the reaction CH2C(CH)C(CH2)O* + O* → CH2C(C)C(CH2)O* + OH* on Ru(10-11) | harmonic transition-state theory on r2SCAN+rVV10//rev-vdW-DF2 (remark: the same calculation in rev-vdW-DF2 missed its lab check on barriers) | log10(k_f/s⁻¹) at 200 °C, per site at unit coverages: -3.0 | log10(k_f/s⁻¹) at 300 °C, per site at unit coverages: -0.2 | log10(k_f/s⁻¹) at 400 °C, per site at unit coverages: 1.8 | log10 of the reverse rate constant in s⁻¹ at 300 °C, per site at unit coverages: 0.0
step in which adsorbed CHC(C)O and adsorbed O react to give adsorbed CC(C)O and adsorbed OH on Mo(321) | harmonic transition-state theory on r2SCAN+rVV10//rev-vdW-DF2 (remark: the same calculation in rev-vdW-DF2 missed its lab check on barriers) | log10(k_f/s⁻¹) at 200 °C, per site at unit coverages: -6.4 | log10(k_f/s⁻¹) at 300 °C, per site at unit coverages: -3.0 | log10(k_f/s⁻¹) at 400 °C, per site at unit coverages: -0.5 | log10 of the reverse rate constant in s⁻¹ at 300 °C, per site at unit coverages: 3.3